DFT results

KCaHgSb (P-43m), on the lattice of KBaHgSb
functional: DFT-r2SCAN
remark: doubtful
hole effective mass (harmonic mean over directions): 0.654 mₑ